r2SCAN meta-GGA gives Hf4InPt4Sn3 in P-43m a net magnetization of 0.0 μ_B/atom.
r2SCAN+rVV10 gives NaSiTe2 in P-1 a net magnetization of 0.0 μ_B/atom.
r2SCAN+rVV10 predicts that α-As2Te3 in C2/m has a net magnetization of 0.0 μ_B/atom.
r2SCAN+D4 gives merenskyite (PdTe2) a net magnetization of 0.0 μ_B/atom.
DFT (PBEsol) predicts that N4Nd2TaTb in C2/c (remark: 4f moments left out) has a net magnetization of 0.0 μ_B/atom.
r2SCAN meta-GGA predicts that BaCuN in C2/c has a net magnetization of 0.0 μ_B/atom.
HSE06 hybrid DFT gives AsLuOZn in R-3m a net magnetization of 0.0 μ_B/atom.
r2SCAN meta-GGA predicts that BaAl3O(BO3)3 in P213 has a net magnetization of 0.0 μ_B/atom.